crystal & space group & system & functional & remark & result \\
\hline
TaCu$_{2}$ & P6/mmm & - & EAM (force field) & - & incompressibility 138 GPa \\
Sr2FeTaO6 & P21/c & (010) surface, 5.6 Å film & HSE06 & not the ground state & max. atomic spin moment m$_{s}$ 3.910 Bohr magnetons \\